r²SCAN gives BH$_{4}$Na [No. 137] an energy above hull of 0.0 meV/atom, a cohesive energy of 3.15 eV/atom and a density of 1.17 g/cm³. In experiments on BH4Na (face-centred cubic, Fm-3m), the density is 1.074 g/cm³.

r²SCAN predicts that LaGaOS2 [Pbcm] has an energy above hull of 13 meV/atom, a cohesive energy of 5.26 eV/atom and a density of 5.16 g/cm³.

r²SCAN predicts that CaMoO$_{4}$ [No. 12] has an energy above hull of 70 meV/atom, a cohesive energy of 5.86 eV/atom and a density of 3.31 g/cm³. Experiment gives CaMoO4 (powellite (scheelite type), I41/a) a density of 4.256 g/cm³ (298 K, X-ray density, X-ray diffraction).

r²SCAN gives Ca$_{4}$O$_{6}$Pt [No. 167] an energy above hull of 5 meV/atom, a cohesive energy of 5.40 eV/atom, a density of 5.34 g/cm³ and a formation energy with spin-orbit coupling of -2.586 eV/atom.